First-principles data

amorphous InGaZnO4 of low density (5.53 g/cm³), O atom (bonded to 2 In, 1 Ga and 1 Zn; 3.28 Å from the defect) at an O vacancy (charge 0; the missing O was bonded to 2 In and 2 Ga; nearest metals Ga at 1.7 Å, In at 1.8 Å, In at 2.4 Å, Ga at 2.5 Å and In at 3.3 Å); r2SCAN (remark: not checked against measurements; a learned potential made the glass; with the core hole its sign may differ); initial-state O 1s core-level binding energy shift relative to the O average in the defect-free film: 0.02 eV; initial-state O 1s core-level binding energy shift relative to the same atom in the defect-free structure: -0.12 eV